| Formula | Symmetry | System | Theory | Remark | Result |
|---|---|---|---|---|---|
| In$_4$AsP$_3$ | #215 | Mo$_{\mathrm{i}}$ defect, an ordered alloy | DD-RSH-CAM | a lower state may be missing; this method missed its lab check on levels | no-phonon line energy for electron trapping by the defect in charge state +3 0.78 eV |
| gaseous tris(acetylacetonato)iridium (Ir(acac)3) | - | C atom (bonded to 3 H and C; one of 6 alike), isolated molecule | r2SCAN on r2SCAN+rVV10 geometries | - | Bader atomic charge q(C) in the electronic ground state 0.05 e; Bader charge of C with the core hole (hole charge included) -1.12 e |
| breakdown of CHCCHCHCC already adsorbed on ruthenium (10$\bar{1}$1) into CCHCHCC* and CH* | - | - | RPBE//rev-vdW-DF2 | not checked against measurements | reaction energy for separately adsorbed reactants and products -0.65 eV |
| Ga-Zn-O in the amorphous phase (Ga:Zn at. ratio 5:1) | - | Ga atom (bonded to 4 O; to 5 O without the defect; 2.84 Å from the defect) at an O vacancy (charge +2; the missing O was bonded to 3 Ga; nearest metals Ga at 2.3 Å, Ga at 2.3 Å, Ga at 2.6 Å, Ga at 2.8 Å and Ga at 3.5 Å) | HSE06 on r2SCAN geometries | such values missed their lab check; a learned potential made the glass | C_Q(⁷¹Ga) 18.6 MHz |
| the gas-phase reaction GeHI3 → GeHI2 + I | - | - | PBE0-D3(BJ) | - | enthalpy of bond dissociation at 298 K 240.1 kJ/mol; reaction entropy at 298 K and 1 bar 147 J/(mol K) |
| CH$_2$C/Ni(111) adsorption system | - | - | rev-vdW-DF2 | this method missed its lab check | formation energy relative to CH$_4$(g) and H$_2$(g) 2.02 eV |
| gas-phase reaction InCl2(NHiPr) → InCl2(NH2) + propene | - | - | CCSD(T)//PBE0-D3(BJ) | not checked against measurements | enthalpy of activation at 298 K (one step) 262.3 kJ/mol |
| the gas-phase dissociative ionization e⁻ + CoCl2Br → CoClBr⁺ + Cl + 2 e⁻ | - | - | ωB97M-V//ωB97X-D3(BJ) | not checked against measurements | 0 K thermochemical threshold energy 12.24 eV |